Calculated properties

1. adsorbed Ir monomer on Pt(111) stretched biaxially by 3%: DFT-PBEsol (remark: functionals disagree on its spin) energy change on exchange with a surface atom -0.595 eV
2. single adatom of Ru on Ta(110) with one quarter of its top-layer sites taken by Mn: DFT-PBEsol (remark: the clean slab's structure differs between functionals; the added element's arrangement is assumed) energy change on exchange with a surface atom -0.079 eV
3. single adatom of Mo on Al(111) with one quarter of its top-layer sites taken by Pd: r2SCAN+rVV10 (remark: the adatom is partly embedded, or the surface buckles under it; functionals disagree on its spin; the added element's arrangement is assumed) energy change on exchange with a surface atom -1.958 eV
4. individual tungsten atom adsorbed on Cu(100) with 1/4 ML of tungsten embedded in the first atomic layer: DFT-PBEsol (remark: a lower site may have been missed; the adatom is metastable, as it's lower once it enters or rearranges the surface; the adatom is partly embedded, or the surface buckles under it; the added element's arrangement is assumed) energy change on exchange with a surface atom -1.135 eV
5. single Nb adatom on the Mo(100) surface: DFT-PBEsol energy change on exchange with a surface atom -0.080 eV